Calculated properties

According to r2SCAN, a (100)-oriented surface of LaMgSn in #139 (d$_{slab}$ = 4.5 Å) has a work function Φ of 3.07 eV.
At the r2SCAN level, a (101) thin film of Al$_{4}$AuPd (slab thickness ca. 14 Å, Miller indices {111} in the underlying cubic lattice, In substitution at the outermost Al positions) shows a work function Φ of 3.96 eV.